{"formula": "TiCoIr2", "sg": "P4mm", "xc": "DFT-PBE", "DOS within ~0.2 eV of EF [states/eV per atom]": 1.044, "average vF [10⁵ m/s]": 2.413}
{"formula": "AlBP2", "sg": "P3m1", "case": "uniaxial strain ∥ [1-100]: -3%", "xc": "DFT-r2SCAN", "volume per atom [Å³/atom]": 15.6}